According to r²SCAN, Sr4N2BrCl (space group P2/m, no. 10) has a hull distance of 4 meV per atom, a cohesive energy of 4.02 eV/atom and a mass density of 4.31 g/cm³.